Computed values

RPBE//rev-vdW-DF2 run on dissociation of adsorbed AlBrI₃ into AlI₃* and Br* on Al-terminated Al₃Ta(110) (remark: a bond is so stretched that an adsorbate may be little more than its pieces) finished: forward activation barrier from the adsorbed reactant = 0.03 eV